Simulation summary

crystal; system; theory; d_Ga-I [Å]
gaseous gallium triiodide (GaI3); Ga atom (bonded to 3 I), isolated molecule; r2SCAN+rVV10; 2.46